According to r²SCAN's bands with HSE06's correction to the gap (with spin-orbit coupling), Ba4HfO6 (space group R-3c) (temperature: 300, carriers: electrons, doping: 19) has a computed E_g^SOC of 4.51 eV.
At the HSE06 level, La7GaNb24O72 (space group Cm) shows a computed E_g^SOC of 3.42 eV.